| Crystal | System | Method | Remark | Result |
|---|---|---|---|---|
| Zn/Hf co-substituted wurtzite GaN with cation-site fractions of 8.33% Zn and 8.33% Hf | -2% biaxially strained (0001) film, disorder represented by a single Ga40Zn4Hf4N48 SQS, concerted polarization flip through the flat-layered hexagonal structure | r2SCAN | not checked against measurements | energy barrier for polarization reversal 543.9 meV per formula unit; energy difference between the reversed and initial states at fixed dopant positions 2.5 meV per formula unit; half the switched polarization along c 136.0 μC cm⁻² |
| polar o-HfO2 co-doped on the cation sublattice with Sr (3.12%) and W (3.12%) | stress-free, single Hf30SrWO64 special quasirandom structure, lowest-barrier path found without constraints for polarization reversal in 32 formula units | r2SCAN | not checked against measurements; its saddle is one of uniform reversal | energy barrier for polarization reversal 48.2 meV per formula unit |
| vacancy-compensated Li-doped wurtzite Zn0.67Mg0.33O (Li on 8.33% of cation sites, vacancies on 4.17% of O sites) | stress-free, single Zn28Mg16Li4O46 special quasirandom structure, lowest-barrier path found without constraints for polarization reversal in 48 formula units | r2SCAN | not checked against measurements | energy barrier for polarization reversal 43.4 meV per formula unit |
| charge-compensated Y/Ti co-doped polar orthorhombic HfO2 (Pca2_1) with Y on 12.5% and Ti on 6.25% of cation sites and vacancies on 3.12% of O sites | σ = 0, one Hf26Y4Ti2O62 SQS supercell, coherent polarization reversal with polar/spacer layer exchange | HSE06 on r2SCAN+rVV10 geometries | not checked against measurements; the polar phase is strongly distorted | energy barrier for polarization reversal 55.9 meV per formula unit |
| Ca-substituted polar orthorhombic Hf0.5Zr0.5O2 with Ca on 6.25% of cation sites and 3.12% of the O sites vacant to compensate it | (111) film, 0% biaxial strain, Hf15Zr15Ca2O62 SQS cell, homogeneous polarization switching with polar and spacer layers interchanged | HSE06 on r2SCAN+rVV10 geometries | not checked against measurements | energy barrier for polarization reversal 53.5 meV per formula unit |
| polar o-ZrO2 co-doped on the cation sublattice with La (6.25%) and Ta (6.25%) | (001) film with εxx = εyy = -2% in the film plane, one Zr28La2Ta2O64 SQS supercell, all polar units switched together via the tetragonal phase | r2SCAN | not checked against measurements | energy barrier for polarization reversal 29.0 meV per formula unit; energy difference between the reversed and initial states at fixed dopant positions -7.1 meV per formula unit; half the switched polarization along c 55.5 μC cm⁻² |
| wurtzite AlN alloyed with Dy at 25% of the cation sites | stress-free, single Al36Dy12N48 special quasirandom structure, lowest-barrier path found without constraints for polarization reversal in 48 formula units | PBEsol | not checked against measurements | energy barrier for polarization reversal 61.0 meV per formula unit |
| Tm-substituted polar orthorhombic ZrO2 with Tm on 6.25% of cation sites and 1.56% of the O sites vacant to compensate it | σ = 0, one Zr30Tm2O63 SQS supercell, coherent polarization reversal with polar/spacer layer exchange | HSE06 on r2SCAN+rVV10 geometries | not checked against measurements | energy barrier for polarization reversal 32.9 meV per formula unit |